Calculated properties

rhombohedral BaPtZnIn(11-20) [R3m], 6.7 Å thin film; vdW-DF3-opt2; density of states within about 0.2 eV of the Fermi energy: 0.492 states/eV per atom
monoclinic TiV13Co2 [Cm], dopants far apart; HSE06 (remark: doubtful: it includes the strain energy of another functional's geometry); pair interaction energy E_int (negative values indicate attraction): -0.733 eV
monoclinic K2AcBiSe4 [P2/m], Ba incorporated on the Ac sublattice (BaAc), substituted fraction x = 1/4; r²SCAN+SOC (remark: doubtful: it includes the strain energy of another functional's geometry); substitution energy E_sub: 2.33 eV
Fe4Ge, (110) film, thickness ≈ 9 Å; HSE06; net spin moment: 2.33 μB/atom
tetragonal NiPdCu4Zn6 [I4/mmm]; LDA; density of states within about 0.4 eV of the Fermi energy: 0.312 states/eV per atom
rhombohedral CsReCl6(11-20) [R-3], 9.3 Å thin film; LDA; net spin moment: 0.25 μB/atom
tetragonal Hf2Au3(110) [I4/mmm], 4.9 Å thin film; r²SCAN; theoretical E_gap: 0.00 eV
WTiSiGe3 [C2]; PBEsol; density of states within about 0.4 eV of the Fermi energy: 0.432 states/eV per atom
trigonal Zr2Sn3S5Se5 [P3m1]; r²SCAN+D3(BJ); cell length a: 3.742 Å; length of lattice vector c: 30.28 Å
α-aluminum oxide, Pt incorporated on the Al sublattice (PtAl), substituted fraction x = 1/16; r²SCAN; total spin magnetic moment of the cell: 0.999 μB; maximum site-projected spin moment: 0.631 μB
monoclinic thallium hexafluoroantimonate (TlSbF6) [C2/m]; PBEsol (remark: doubtful); average electron effective mass: 1.02 m_0
orthorhombic YSc2N3(100) [Cmcm], 5.7 Å thin film; HSE06; conduction band minimum below the vacuum level: 1.96 eV
tetragonal YZn2Ga2(100) [P4/nmm], 6.1 Å thin film; HSE06 (remark: doubtful: the cells may differ in a second way, such as a distortion that only some of them made, so their differences needn't come from the stated change); electron work function: 3.83 eV
Ca6Ge2O [P21/c], F substituting for O, 1 in 4; PBEsol; substitution energy E_sub: 1.03 eV
cubic ErPd2In(110) [Fm-3m], 9.4 Å thin film; PBEsol; density of states within about 0.2 eV of the Fermi energy: 2.226 states/eV per atom; spin polarisation near the Fermi level: -74.81 %; maximum site-projected spin moment: 2.583 μB
monoclinic SrAlNbO5 [C2/c], Ta incorporated on the Nb sublattice (TaNb), substituted fraction x = 1/4; r²SCAN; cell length a: 6.873 Å; length of lattice vector b: 9.129 Å; length of lattice vector c: 7.438 Å; mean dopant-site bond length (CN = 6): 1.982 Å; lattice volume change on a per-atom basis: -0.008 %
tetragonal Ca2Pt4Zn3Ga [P-4m2], neutral Pt vacancy (VPt) (site 2 of 3), relative to the pure elements, supercell of 30 atoms; HSE06 (remark: doubtful: it includes the strain energy of another functional's geometry); defect formation enthalpy ΔHf: 1.64 eV
tetragonal perovskite strontium hafnate, Ti incorporated on the Sr sublattice (TiSr), substituted fraction x = 1/8; r²SCAN+SOC; theoretical max. energy gap near EF: 2.876 eV; theoretical energy separation between the highest filled and lowest empty states: 1.173 eV; vs observed: undoped SrHfO3 (cubic perovskite, Pm-3m): band gap 6.1 eV
Ti2InN [P63/mmc], Mg substituting for In, 1 in 8; r²SCAN; substitution energy E_sub: 0.33 eV
tetragonal PdCuIn4(100) [I422], 6.6 Å thin film; r²SCAN+SOC; electron work function: 4.21 eV
trigonal Fe3Co2Ni(11-20) [P3m1], 7.3 Å thin film; r²SCAN (remark: not the ground state); density of states within about 0.2 eV of the Fermi energy: 0.692 states/eV per atom; spin polarisation near the Fermi level: -59.37 %; maximum site-projected spin moment: 3.222 μB
ZrTi2Fe3 [P4/mmm], neutral Ti vacancy, 54-atom cell; HSE06 (remark: doubtful); density of states within about 0.4 eV of the Fermi energy: 0.175 states/eV per atom
hexagonal ZrFe3B2 [P6/mmm]; SOGGA; density of states within about 0.4 eV of the Fermi energy: 0.788 states/eV per atom; spin polarisation near the Fermi level: -44.15 %; maximum site-projected spin moment: 1.195 μB
triclinic Zr4CoRu3Si4 [P-1]; SevenNet-l3i5 (machine-learned potential) (remark: doubtful: it relaxed to a cell whose proportions differ from the given one's by over 8%); bulk modulus K: 179 GPa
tetragonal Ti4TaRu3Al2(110) [P4mm], 6.4 Å thin film; BEEF-vdW (remark: doubtful: it includes the strain energy of another functional's geometry); γ_surf: 2.06 J m⁻²
Co2AgAl [P3m1], (11-20) surface, 5.4 Å film; PBEsol; γ_surf: 1.62 J m⁻²
rhombohedral Y4AuCu2Zn(10-10) [R-3m], 7.1 Å thin film; LDA; electron work function: 3.36 eV
tetragonal Sc2CoRuC4 [P-4m2]; TASK; density of states within about 0.4 eV of the Fermi energy: 0.470 states/eV per atom
trigonal CrTi2MoN4 [P3m1]; MACE-MPA-0 (machine-learned potential); E_f: -0.93 eV/atom
monoclinic In5GaN6 [Cm], neutral In vacancy (VIn) (site 3 of 5), 36-atom simulation cell; BEEF-vdW; total spin magnetic moment of the cell: 3.001 μB; maximum site-projected spin moment: 0.517 μB
tetragonal ScTi4In5(110) [P4/mmm], 8.5 Å thin film; HSE03; density of states within about 0.2 eV of the Fermi energy: 0.379 states/eV per atom
tetragonal TaRh2Ga(110) [P4/mmm], 6.1 Å thin film; HISS+SOC; theoretical E_gap: 0.00 eV